Simulation summary

GGA-PBEsol gives YPt2GaGe [#129] a density of states within about 0.2 eV of the Fermi level of 0.578 states/eV per atom, an elastic constant C11 of 180.1 GPa, an elastic constant C12 of 103.3 GPa, an elastic constant C13 of 140.3 GPa, an elastic constant C33 of 208.6 GPa and an elastic constant C44 of 45.42 GPa.
DFT-LDA gives a nanosheet of TaMoS3Te [#10] (2-layer) a work function of 5.91 eV.
r2SCAN+D4 predicts that a nanosheet of In3GaSe3S [#26] (layer count 1) (remark: doubtful) has an electron affinity of 4.24 eV.
r2SCAN+D3(BJ) predicts that neutral oxygen at an interstitial site (O_i) in Sc2S [#129] (supercell of 24 atoms, under sulfur-rich conditions) has a defect formation energy of -5.88 eV.
GGA-PBEsol predicts that Au5CuSn6 [#162] has a volume of 21.8 Å³ per atom.
GGA-PBEsol gives a neutral bismuth monovacancy (V_Bi) in Na3Sr2CaSb2Bi [#38] (36-atom supercell) a calculated widest gap near the Fermi level of 0.334 eV and a calculated gap between filled and empty levels of 0.000 eV.
DFT-LDA predicts that the (101) surface of CaLa4Au5 [P4/mmm] (10.8 Å film) (remark: doubtful: it includes the strain energy of another functional's geometry) has a surface energy of 1.11 J/m².
PET-MAD-S 1.6 (machine-learned potential) predicts that Al2B2PSb2As [#8] has an energy of mixing from Al2B2PAs3 and Al2B2PSb3 in the Cm structure of 74.68 meV/atom.
GW (G0W0 from PBEsol) predicts that the (11-20) CdZn2S2Se surface [#160] (thickness t = 5.9 Å) has a calculated band gap of 3.88 eV.
PET-OMat-S (machine-learned potential) predicts that Mg substituting for Ti (site 1 of 2) in Ti2Si2MoC5 [P3m1] (1 in 8) has a substitution energy of 2.14 eV.
HISS predicts that the (010) surface of Sr2Sc2O5 [C2/m] (4.1 Å film) has an electron affinity of 1.15 eV.
EAM (force field) predicts that FeCo3Ni2 [P3m1] has an elastic constant C44 of 51.66 GPa, a Poisson's ratio (Hill average) of 0.338, a longitudinal speed of sound in a polycrystal of 5.347 km/s, a transverse speed of sound in a polycrystal of 2.644 km/s and an elastic Debye temperature of 396.0 K.
PET-MAD-S 1.6 (machine-learned potential) gives the (110) V2MoSi surface [#40] (thickness t = 9.6 Å) a surface energy of 2.85 J/m².
GGA-PBEsol predicts that a (010) slab of BaAg (~10 Å thick) has a lattice constant a of 6.528 Å, a lattice constant b of 8.571 Å, a mean distance to the nearest neighbour of 3.081 Å and a height between the outermost atoms of 7.424 Å.
GGA-PBEsol predicts that a (001) film of TiIn (about 10 Å thick ({10-10} on the underlying hexagonal axes)) (remark: doubtful: the cells may be in different spin or electronic states, so their differences needn't come from the stated change) has a work function of 4.74 eV.
SOGGA predicts that a neutral La vacancy (site 2 of 3) in La5As4Bi [R-3m] (40-atom cell) has a density of states within about 0.4 eV of the Fermi level of 0.382 states/eV per atom.
AM05 gives Ti6Ga2N [#123] a density of states within about 0.4 eV of the Fermi level of 1.086 states/eV per atom.
r²SCAN gives a (100) slab of Co3Si (thickness of about 8 Å, with substitution of the outermost Co by Fe) (remark: doubtful: the cells may differ in a second way, such as a distortion that only some of them made, so their differences needn't come from the stated change) a net moment of 1.51 μB per atom.
GGA-PBEsol predicts that a (110) film of GaSnBi (about 12 Å thick) has a calculated band gap of 0.00 eV.
HSE gives a tin-on-phosphorus substitution (Sn_P) in Be2PN3 [#36] (1/6 substitution) a calculated gap between filled and empty levels of 0.000 eV.
SCAN+rVV10 predicts that a neutral scandium monovacancy (V_Sc) in Na2YScSe4 [#10] (32 atoms per supercell, pure elements as reference) (remark: doubtful: it includes the strain energy of another functional's geometry) has a defect formation energy of 8.43 eV.
HSEsol gives the (110) W3Cr2 surface [#123] (thickness t = 8.6 Å) a work function of 5.02 eV.
GGA-PBEsol predicts that Co2Pt2NiAl [#12] has a net moment of 0.62 μB per atom.
r2SCAN+rVV10 gives a zinc-on-nickel substitution (Zn_Ni) in CaNi4Ga8 [#12] (1/8 substitution) a density of states within about 0.4 eV of the Fermi level of 0.321 states/eV per atom.